First-principles data

At the r2SCAN on r2SCAN+rVV10 geometries level, an unsupported 8-cation-layer HfO<sub>2</sub> (112) slab cleaved from the tetragonal P42/nmc phase (H<sub>2</sub>O adsorbed on both surfaces at 2 per 36 Å² each, indexed to lattice parameters 3.6, 3.6 and 5.2 Å) (remark: the same calculation in r2SCAN+rVV10 missed its lab check; it may have no barrier to the lower form; only metastable) shows an E<sub>surf</sub> (mean of both faces, relative to the crystal and free H2O at 0 K) of 0.1 J m⁻². At the PBEsol on r2SCAN+rVV10 geometries level, a free-standing (011) film of 8 cation layers cut from monoclinic (P21/c) Hf0.5Zr0.5O2 (Hf and Zr in alternate planes, with 1 HCl taken up on each face per 38 Å² cell) (remark: not checked against measurements) shows an E<sub>surf</sub> (mean of both faces, relative to the crystal and free HCl at 0 K) of 0.5 J m⁻², an energy above the monoclinic bulk (space group P21/c), with HCl referenced to the free molecule at 0 K of 140.9 meV per cation and an E<sub>ads</sub> per HCl on the clean slab (negative if exothermic) of -2.531 eV. At the one-shot HSE06 on r2SCAN+rVV10 orbitals and geometries level, a free-standing (210) film of 4 cation layers cut from brookite (Pbca) TiO2 (indexed on a 9.2 × 5.4 × 5.1 Å cell, with 4 H2O taken up on each face per 73 Å² cell) (remark: the same calculation in r2SCAN+rVV10 missed its lab check) shows an E<sub>surf</sub> (mean of both faces, relative to the crystal and free H2O at 0 K) of -0.1 J m⁻² and an E<sub>ads</sub> per H<sub>2</sub>O on the clean slab (negative if exothermic) of -0.950 eV. According to r2SCAN on r2SCAN+rVV10 geometries, a free-standing (10-11) La<sub>2</sub>O<sub>3</sub> slab (hexagonal, P-3m1) comprising 6 cation layers (2×1 slab with HF adsorbed on both sides, 3 per 55 Å² on each, indexed to a 3.9 × 3.9 × 6.1 Å cell) (remark: not checked against measurements) has an E<sub>surf</sub> (mean of both faces, relative to the crystal and free HF at 0 K) of -1.1 J m⁻², a ΔE relative to bulk P-3m1 hexagonal phase and free HF (0 K) of -306.5 meV per cation and an E<sub>ads</sub> per HF on the clean slab (negative if exothermic) of -2.703 eV. At the LDA on r2SCAN+rVV10 geometries level, an unsupported 6-cation-layer ZrO<sub>2</sub> (001) slab cleaved from the tetragonal P42/nmc phase (Miller indices refer to a 3.6 × 3.6 × 5.2 Å cell, 2×1 supercell, clean surfaces) (remark: not checked against measurements; it may have no barrier to the lower form; only metastable) shows an E<sub>surf</sub> (mean of both faces) of 1.7 J m⁻², a ΔE vs. bulk monoclinic (P21/c) of 502.8 meV per cation and an abs(E<sub>vac</sub>(top face) − E<sub>vac</sub>(bottom face)) of 0.00 eV. According to RPBE on rescaled PBEsol geometries, the platinum (701) surface (#225) (non-reconstructed, misoriented from the (100) plane) (remark: not checked against measurements) has an E<sub>surf</sub> of 1.6 J m⁻². In experiments on Pt (Fm-3m), the mean surface energy is 2.28 J/m² (at the melting point). According to DFT-PBEsol, the titanium nitride (112) surface (#225) (unreconstructed, vicinal to (111) with Ti termination, second-lowest PBEsol edge termination at midpoint chemical potentials, Ti the least coordinated atom (3 neighbours), edge N-rich by 0.33 atoms per period relative to crystal and terraces) (remark: not checked against measurements) has an E<sub>surf</sub> (chemical potentials midway between the pure elements' limits) of 3.4 J m⁻². At the LDA on r2SCAN+rVV10 geometries level, a free-standing rock-salt (Fm-3m) ZnO(100) slab with 8 cation layers ((2×2) surface cell of 36 Å², 4 H<sub>2</sub>O adsorbed per side) (remark: the same calculation in r2SCAN+rVV10 missed its lab check) shows an E<sub>surf</sub> (mean of both faces, relative to the crystal and free H2O at 0 K) of -1.1 J m⁻² and an E<sub>ads</sub> per H<sub>2</sub>O on the clean slab (negative if exothermic) of -1.187 eV.